Calculated properties

Q: What does RPBE + transition-state theory with r2SCAN vibrations give for LaSi2 in #141 (stoichiometric compound) (remark: the same calculation in r2SCAN missed its lab check on diffusion in compounds; leaves out a mechanism that could be faster; a lower path may exist)?
A: The Ea of La net-transport diffusivity (not tracer) at 300 °C, ⊥ c is 3.16 eV, the lg(D⊥c/(cm²/s)) of La, net-transport non-tracer diffusivity, T = 100 °C is -43.9, the lg(D⊥c/(cm²/s)) of La, net-transport non-tracer diffusivity, T = 300 °C is -29.0 and the lg(D⊥c/(cm²/s)) of La, net-transport non-tracer diffusivity, T = 400 °C is -24.8.